Calculated properties

PBEsol run on Ba3CaFe2O9 in P-3m1, No. 164, Cu atom occupying a Fe lattice site, 1/6 substitution finished: net spin moment of the cell = 3 μB, largest spin moment on one atom = 2.135 μB
r2SCAN run on AlCa2Rh3 in R-3m, No. 166 finished: lattice constant a = 5.552 Å, lattice constant c = 11.96 Å
HISS run on AgTi2 in I4/mmm, No. 139, Ta atom occupying an Ag lattice site, 1/9 substitution finished: density of states within about 0.4 eV of the Fermi level = 0.378 states/eV per atom
r2SCAN run on Ag2RaS4Sn in I222, No. 23, neutral Sn-on-S antisite, periodic cell with 32 atoms finished: computed widest gap near the Fermi level = 0.470 eV, computed gap between filled and empty levels = 0.189 eV
HISS run on GaRu3 in P6_3/mmc, No. 194 finished: highest zone-centre vibration of the computed cell = 265.7 cm⁻¹
HSE06 run on CrI6LiRb2, film with its surfaces parallel to the (10-10) planes, ca. 14 Å thick, in the ordered crystal's own setting, outermost I sites occupied by Cl finished: electron affinity = 3.66 eV
PBEsol run on (110) BCoCr surface in Fmmm, No. 69, thickness t = 7.1 Å (remark: doubtful) finished: work function = 4.44 eV
AM05 run on InAl4P5 in I-4, (100) surface, 4.4 Å film finished: ionization potential = 5.46 eV